With HSE12, we obtain for a HgAg2GeS2Te2(110) slab [Fmm2] (film 9.0 angstroms in thickness) (remark: doubtful: this k-mesh is coarse for a metal) an E_vac − E_CBM of 3.74 eV.
Calculations on a CuCo5(11-20) slab [P-6m2] (film 6.2 angstroms in thickness) with PBEsol yield an average DOS within approximately ±0.2 eV of the Fermi level of 0.953 states/eV per atom, a near-E_F spin polarization of -70.78 % and a highest spin moment of any atom of 1.926 μ_B.
Calculations on an ordered In0.5Al0.5S(110) slab [C2/m] (film 15.2 angstroms in thickness) with r2SCAN yield a theoretical direct gap E_g,dir of 0.861 eV.
With HSE06, we obtain for a ruthenium dopant on a tantalum site (RuTa) in alpha-Ta2C [P-3m1] (1/18 substitution) an average DOS within approximately ±0.4 eV of the Fermi level of 0.244 states/eV per atom.
With N12, we obtain for the (11-20) surface of Al5PSb4 [R3m] (8.5 Å film) an ionisation energy of 4.69 eV.
With r2SCAN+rVV10, we obtain for N substituting for C in Ni3C [R-3c] (1 in 8) an average DOS within approximately ±0.4 eV of the Fermi level of 0.589 states/eV per atom.
With PBEsol, we obtain for the (010) surface of Y2ScAu [Imm2] (10.2 Å film) a surface energy σ of 1.06 J m⁻².
Calculations on a Co2HfB2(100) slab [I4/mmm] (film 6.8 angstroms in thickness) with PBEsol yield an average DOS within approximately ±0.2 eV of the Fermi level of 0.733 states/eV per atom.
With HSE06, we obtain for a neutral vacant antimony site (VSb) in YLaSbTe [R3m] (calculated in a cell of 28 atoms) an average DOS within approximately ±0.4 eV of the Fermi level of 0.408 states/eV per atom.
With HSE06, we obtain for ordered Sc0.8Ga0.2N [Immm] an atomic volume of 11.0 Å3/atom.
With HSE06, we obtain for the (100) surface of NbV6Mo2 [C2/m] (9.1 Å film) (remark: doubtful: it includes the strain energy of another functional's geometry) a surface energy σ of 2.88 J m⁻².
Calculations on Cs4SeSO6 [P3m1] with HSE06 yield a mixing enthalpy with respect to P-3m1 Cs2SO3 and P-3m1 Cs2SeO3 of 1.116 meV per atom.
With HSE06, we obtain for Al2Sc6PO11 [P1] (large pair separation) a theoretical largest E_g near the Fermi energy of 2.986 eV and a theoretical highest occupied to lowest unoccupied eigenvalue gap of 2.986 eV.
Calculations on an AuAsTe4(010) slab [C2/m] (film 6.3 angstroms in thickness) with PET-OMat-S (machine-learned potential) yield a surface energy σ of 0.22 J m⁻².
With LDA, we obtain for In substituting for Si (site 5 of 7) in 21R-SiC [R3m] (3.57% In) a theoretical largest E_g near the Fermi energy of 1.439 eV and a theoretical highest occupied to lowest unoccupied eigenvalue gap of 0.000 eV. Measurements on undoped SiC (21R, R3m) find a band gap of 2.86 eV (exciton energy gap, at 4.2 or 6 K).
With PBEsol, we obtain for the (110) surface of InGa2Sb3 [Cmc21] (4.3 Å film) an E_vac − E_CBM of 3.78 eV.
Calculations on an isolated sheet of ordered MoS0.5Se0.5Te [Cm] (1 layer thick) with r2SCAN (remark: doubtful) yield an ionisation energy of 5.29 eV.
Calculations on a neutral vacant silver site (VAg) (site 2 of 6) in Sn3CuAg11Sb [Pmm2] (calculated in a cell of 32 atoms) with LDA yield an average DOS within approximately ±0.4 eV of the Fermi level of 0.274 states/eV per atom.
Calculations on a neutral lithium interstitial (Li_i) in TaSi3C4 [Amm2] (pure-element reservoirs, 32-atom supercell) with HSE06 (remark: doubtful: it includes the strain energy of another functional's geometry) yield a formation energy E_f of 0.97 eV.
With MACE-MPA-0 (machine-learned potential), we obtain for a neutral vacant strontium site (VSr) in AlZrSr2O6 [Fm-3m] (pure-element reservoirs, 30-atom supercell) a formation energy E_f of 7.90 eV.
Calculations on Mg2Pb2SnS5 [R3m] with PBEsol yield a K_0 of 66 GPa.
Calculations on a Ni2LaMgSi2(11-20) slab [P-3m1] (film 6.1 angstroms in thickness) with r2SCAN yield an average DOS within approximately ±0.2 eV of the Fermi level of 0.712 states/eV per atom.
With r2SCAN, we obtain for a neutral O interstitial in Ti4Cu3O12 [Im-3] (38-atom cell) a maximum host-atom displacement Δr_max of 0.934 Å.
Calculations on the (10-10) surface of PdNi5 [P-3m1] (8.8 Å film) with SevenNet-0 (machine-learned potential) yield a surface energy σ of 1.63 J m⁻².
With r2SCAN, we obtain for a RhRuSrP2(100) slab [I-4m2] (film 5.9 angstroms in thickness) an average DOS within approximately ±0.2 eV of the Fermi level of 0.674 states/eV per atom.
Calculations on a bromine dopant on an iodine site (BrI) in a sheet of NbO2I (with 12.5% bromine) with PBEsol (remark: doubtful) yield an ionisation energy of 5.79 eV.
Calculations on ordered Hf0.5Ti1.5NbC3 [C2/m] with HSE06 yield an average DOS within approximately ±0.4 eV of the Fermi level of 0.216 states/eV per atom.
With r2SCAN+SOC, we obtain for a Nb8Ta(100) slab [I4/mmm] (film 4.9 angstroms in thickness) (remark: doubtful) an average DOS within approximately ±0.2 eV of the Fermi level of 0.748 states/eV per atom.
With MACE-MPA-0 (machine-learned potential), we obtain for a CdSnSe2(110) slab [P4/mmm] (film 11.6 angstroms in thickness) a surface energy σ of 0.15 J m⁻².
Calculations on an iron dopant on a tantalum site (FeTa) in ordered BaTa0.5Nb0.5O3 [Fm-3m] (1/4 substitution) with optB88-vdW yield a near-E_F spin polarization of -22.65 % and a highest spin moment of any atom of 3.391 μ_B.
Calculations on Cu3AlTe4 [I-42m] with PET-OMat-S (machine-learned potential) yield an atomic volume of 26.7 Å3/atom.
Calculations on a tungsten dopant on a molybdenum site (WMo) (11-fold site) in Al8Mo3 [C2/m] (1/9 substitution) with BLYP (remark: doubtful: it includes the strain energy of another functional's geometry) yield an energy of substitution of 0.52 eV.